DFT results

Crystal; Symmetry; Case; Theory; ¹⁷O quadrupolar coupling constant CQ [MHz]; Voronoi spin population of the atom [electrons]
beta-Ga2O3; C2/m; Fe on Ga's site next to Zn on Ga's site, charge 0, spin 2, on the Ga site with 4 O at a mean 1.84 Å and the Ga site with 6 O at a mean 2.00 Å, about C1 symmetry, nucleus: O with 2 Ga at 1.85 to 1.86 Å and 1 Fe at 1.92 Å, 1.92 Å from the atom with the most spin; r2SCAN on HSE06 geometries; 6.18; 0.093
monoclinic hafnia; P21/c; Zr–Y defect pair (ZrHf–YHf), charge +1, spin 1, about C1 symmetry, nucleus: O with 2 Hf at 2.15 to 2.17 Å and 1 Y at 2.37 Å, with the most spin; r2SCAN on HSE06 geometries; -12.0; 0.684